DFT results

r²SCAN+rVV10 run on SrTeS₃ (P2₁/m, no. 11) finished: density-of-states mass of conduction electrons = 0.29 m0, effective conduction band density of states (300 K) = 4e+18 cm⁻³, energy offset of the second conduction band from the first = 0.83 eV, effective mass of holes = 0.75 m0, hole density-of-states effective mass = 1.0 m0, valence band effective density of states Nv at 300 K = 2.6e+19 cm⁻³
r²SCAN+rVV10 run on K₃PbCe₂S₆ (C2/m, no. 12) finished: formation enthalpy = -1.78 eV atom⁻¹